Crystal; Symmetry; Theory; Result
Pd₄AgAl; P4/mmm, no. 123; r2SCAN meta-GGA; "elastic stiffness constant C11 224 GPa; elastic stiffness constant C12 109 GPa; elastic stiffness constant C13 146 GPa; elastic stiffness constant C33 192 GPa; elastic stiffness constant C44 81.8 GPa; elastic stiffness constant C66 48.4 GPa"
ScNb₂Pd₉; I4/mmm, no. 139; r2SCAN meta-GGA; "elastic stiffness constant C11 257 GPa; elastic stiffness constant C12 166 GPa; elastic stiffness constant C13 150 GPa; elastic stiffness constant C33 267 GPa; elastic stiffness constant C44 100 GPa; elastic stiffness constant C66 116 GPa"
C20H16N2O8; P-1; r2SCAN+rVV10; "elastic stiffness constant C24 0.1 GPa; elastic stiffness constant C25 -2.1 GPa; elastic stiffness constant C26 -3.9 GPa; elastic stiffness constant C34 1.2 GPa; elastic stiffness constant C35 6.2 GPa; elastic stiffness constant C36 0.2 GPa"
C₁₈H₁₆CdN₁₄O₂; P1̄, no. 2; r2SCAN+rVV10; "elastic stiffness constant C45 8.2 GPa; elastic stiffness constant C46 3.8 GPa; elastic stiffness constant C56 1.0 GPa"
RbMoO₂(AsO₄); Fddd, no. 70; r2SCAN meta-GGA; "elastic stiffness constant C44 20.3 GPa; elastic stiffness constant C55 36.9 GPa; elastic stiffness constant C66 19.3 GPa"
Ba₄Rh₂In₃; C2/m, no. 12; r2SCAN meta-GGA; elastic stiffness constant C46 -10.7 GPa
Mn(H2PO4)2·2H2O; P21/c; r2SCAN+U+rVV10; elastic stiffness constant C46 -4.4 GPa
ScNiIrZn; Pmmm, no. 47; r2SCAN meta-GGA; "elastic stiffness constant C11 224 GPa; elastic stiffness constant C12 149 GPa; elastic stiffness constant C13 139 GPa; elastic stiffness constant C22 242 GPa; elastic stiffness constant C23 117 GPa; elastic stiffness constant C33 234 GPa"